Simulation summary

Ba5Mg4Ga (P4/mmm), (101) surface, 8.1 Å film by SG4 (remark: doubtful: it includes the strain energy of another functional's geometry) -> surface energy 0.5 J/m2
Ca2Ir2In, thin film exposing the (100) face, thickness: approx. 10 Å, indexing: ordered cell, substitution: Ba for outermost Ca by DFT-HSE06 -> work function Φ 2.1 eV
triclinic Li3IrO4 (P-1), neutral vacant O site (next to 2 Ir and 4 Li), supercell size: 32 atoms by DFT-HSE06 (remark: doubtful) -> calculated largest energy gap near the Fermi level 1.294 eV
monoclinic Hf2Zr2C2SO (P2/m) by DFT-r2SCAN -> average distance from Zr to its 3 nearest neighbors 2.284 Å, average distance from Hf to its 3 nearest neighbors 2.267 Å